Computed values

| compound | symmetry | system | theory | near-Fermi-level density of states (DOS, window half-width ≈ 0.4 eV) [states/eV per atom] |
|---|---|---|---|---|
| Ti7Mo6 | R-3m | +1.5% biaxial strain in the (0001) plane | OFR2 | 1.149 |
| Ir$_{5}$NiSe$_{8}$ | F-43m | - | mBEEF | 0.531 |